DFT results

## CaRhPdGe2 (I-4m2)
DFT-r2SCAN results
L* (CIELAB colour): 75
CIELAB a*: -1
CIE b*: 12
C*: 12

## CrMnCoGe (F-43m)
DFT-r2SCAN results
volume-specific absorption cross-section σ_abs/V of a small sphere in H₂O (400–700 nm): 7.9 μm²/μm³
volume-specific absorption cross-section σ_abs/V of a small sphere in H₂O (700–1350 nm): 3.1 μm²/μm³

## Pd2HfTe3 (P21/m)
r²SCAN+rVV10 results
formation energy: -0.6 eV atom⁻¹

## zinc(II) nitrate (R3, rhombohedral)
r²SCAN+rVV10 results
effective mass of holes in the a–b plane: 2.4 m0

## Nb6RhIr (Pm-3, cubic)
DFT-r2SCAN results
N_4d(E_F) of Nb in states/(eV·Nb atom): 0.55
N_4d(E_F) of Rh in states/(eV·Rh atom): 0.46
N_5d(E_F) of Ir in states/(eV·Ir atom): 0.27

## Tl3LaNp2Se6 (C2/m, monoclinic)
r²SCAN+rVV10 results
electron density-of-states effective mass: 1.4 m0
300 K effective density of conduction-band states N_C: 4.3e+19 cm⁻³
splitting between the lowest CB and the next like-spin CB: 0.04 eV
energy of the opposite-spin conduction band minimum above the CBM: 0.25 eV
hole eff. mass: 1.2 m0
m_dh*: 1.5 m0

## Y2CoAl3 (R-3m, rhombohedral)
DFT-r2SCAN results
ε_2 at 0.5 eV excluding the intraband (Drude) term: 71
ε_2 at 0.75 eV excluding the intraband (Drude) term: 51
ε_2 at 1 eV excluding the intraband (Drude) term: 36
ε_2 at 1.25 eV excluding the intraband (Drude) term: 30
ε_2 at 1.5 eV excluding the intraband (Drude) term: 23
ε_2 at 2 eV excluding the intraband (Drude) term: 18

## NiPdPt2 (R-3m, rhombohedral)
DFT-r2SCAN results
average interband ε₂ between 800 and 2500 nm: 55